Simulation summary

| formula | system | method | result |
|---|---|---|---|
| gas-phase reaction ZnMe(OCH2CF3) → ZnMe + OCH2CF3 | - | PBE0-D3(BJ) | Zn-O distance to the leaving ligand in the reactant 1.786 Å; total Wiberg-Mayer bond order to the leaving ligand 0.35; relaxed force constant of the bond that breaks 306 N/m; Bader charge on the leaving ligand in the reactant -0.69 e; electronic dissociation energy to unrelaxed fragments 392 kJ/mol |
| gas-phase reaction Zn(dmamp)2 → Zn(dmamp) + dmamp | dmamp: 1-dimethylamino-2-methyl-2-propoxo | PBE0-D3(BJ) | Zn-O distance to the leaving ligand in the reactant 1.862 Å; Zn-N distance to the leaving ligand in the reactant 2.185 Å; total Wiberg-Mayer bond order to the leaving ligand 0.49; Bader charge on the leaving ligand in the reactant -0.62 e; electronic dissociation energy to unrelaxed fragments 438 kJ/mol |
| the gas-phase reaction ZnF(OH) → ZnF + OH | - | PBE0-D3(BJ) | Zn-O distance to the leaving ligand in the reactant 1.748 Å; total Wiberg-Mayer bond order to the leaving ligand 0.54; relaxed force constant of the bond that breaks 386 N/m; Bader charge on the leaving ligand in the reactant -0.59 e; electronic dissociation energy to unrelaxed fragments 400 kJ/mol |
| the gas-phase reaction Zn(OEt)2 → Zn(OEt) + OEt | - | PBE0-D3(BJ) | Zn-O distance to the leaving ligand in the reactant 1.757 Å; total Wiberg-Mayer bond order to the leaving ligand 0.48; relaxed force constant of the bond that breaks 357 N/m; Bader charge on the leaving ligand in the reactant -0.61 e; electronic dissociation energy to unrelaxed fragments 350 kJ/mol |
| gas-phase reaction ZnCl(OPh) → ZnCl + OPh | - | PBE0-D3(BJ) | Zn-O distance to the leaving ligand in the reactant 1.768 Å; total Wiberg-Mayer bond order to the leaving ligand 0.42; relaxed force constant of the bond that breaks 337 N/m; Bader charge on the leaving ligand in the reactant -0.64 e; electronic dissociation energy to unrelaxed fragments 305 kJ/mol |
| gas-phase reaction ZnMe(hfac) → ZnMe + hfac | hfac: hexafluoroacetylacetonato | PBE0-D3(BJ) | Zn-O distance to the leaving ligand in the reactant 1.970 Å; total Wiberg-Mayer bond order to the leaving ligand 0.34; Bader charge on the leaving ligand in the reactant -0.73 e; electronic dissociation energy to unrelaxed fragments 471 kJ/mol |